CHGNet 0.3.0 (machine-learned potential) predicts that NbVF6 [#139] (-0.5% uniaxial strain parallel to [110]) has a Γ-point frequency of the computational cell's topmost phonon branch of 510.9 1/cm, a ΔE vs. the undeformed cell of 0.303 meV atom⁻¹ and a uniaxial stress σ (positive in tension) of -1.163 GPa.
r2SCAN predicts that Li4Be4AsP3 [#44] (remark: without LO-TO splitting) has an ω_max(Γ) of 707 1/cm.
r2SCAN gives CsTl2BiF6 [#146] a direction-averaged hole mass m_h (harmonic mean) of 2.388 m₀.
PBEsol gives MgCd2S3 [#164] (ε_biax = -0.5% in the (0001) plane) a ΔE vs. the undeformed cell of 0.535 meV atom⁻¹ and an average in-plane stress (tensile positive) of -0.727 GPa.
PBEsol gives Mg4TiAg [P4/mmm] a lowest optical-branch frequency at the BZ center (negative for an imaginary mode) of 84.04 1/cm.
r²SCAN+rVV10 predicts that Y2Co4SiGeAs2 [#38] has a density of states N(E) averaged over approximately E_F ± 0.4 eV of 0.488 states/eV per atom, a spin polarization near E_F of 3.73 %, a largest atomic spin magnetic moment of 0.827 μ_B and a mixing energy relative to YCo2SiAs and YCo2GeAs in the I4mm structure of -0.533 meV atom⁻¹.
r2SCAN predicts that Ba2CrNbS6 [Fm-3m] (remark: not the ground state) has a volume of 22.5 Å3/atom.
PBEsol gives CaHgSe2 [R-3m] a lowest optical-branch frequency at the BZ center (negative for an imaginary mode) of 61.82 1/cm.
PBEsol gives Mg2Be4S3Se3 [#156] (remark: without LO-TO splitting) an ω_max(Γ) of 626 1/cm.
HSE12s predicts that Sc3Pd2Zn3 [P-62m] has a density of states N(E) averaged over approximately E_F ± 0.2 eV of 0.568 states/eV per atom.
LDA predicts that Sc3LiAl2 [#123] has a volume of 18.7 Å3/atom.
DD-r²SCANH gives CaMg3SnN4 [#8] a theoretical direct gap E_g,dir of 2.509 eV.
PBEsol gives HfMo5 [#123] a ρ_0λ within the basal plane of 8.278 10⁻¹⁶ Ω m², a c-axis resistivity scaling figure of merit (ρ_0λ) of 11.13 10⁻¹⁶ Ω m², a Voigt-Reuss-Hill Poisson ratio ν_VRH of 0.303, a longitudinal wave velocity of the polycrystalline aggregate of 5.809 km s⁻¹, an aggregate shear-wave velocity V_S of 3.090 km s⁻¹ and a θ_D from the mean sound velocity of 407.4 K.
SevenNet-l3i5 (machine-learned potential) predicts that BeS [#136] (+1% uniaxial strain parallel to [001]) has a volume of 15.2 Å3/atom.
r2SCAN gives MgIn2Te4 [#111] a volume of 36.1 Å3/atom.
PET-OMat-S (machine-learned potential) predicts that KNa2Au3SbP [#160] (ε_biax = +1.6% in the (0001) plane) has a lowest optical-branch frequency at the BZ center (negative for an imaginary mode) of 32.37 1/cm.
TASK predicts that In4Al3P6Bi [#8] (remark: doubtful) has an average electron effective mass of 0.16 m₀.
MACE-MPA-0 (machine-learned potential) predicts that Nb5Ru3 [P4/mmm] (remark: doubtful: the cell is unstable against strain in DFT) has a bulk modulus of 218 GPa.
RS-DDH predicts that Zn2SnTe4 [#82] has a theoretical bandgap of 1.04 eV.
rVV10 gives SnSc4Se7 [#164] a volume of 25.4 Å3/atom.
TM gives CuZn2Al [#119] a volume of 13.4 Å3/atom.
GFN1-xTB (tight binding) predicts that zinc-blende BeSe has a volume of 17.0 Å3/atom.
MS1 predicts that Zr2Ta3Nb3O12 [#1] (remark: doubtful) has an average electron effective mass of 2.50 m₀.
HSE06 gives YAgGe [#186] a volume of 21.1 Å3/atom.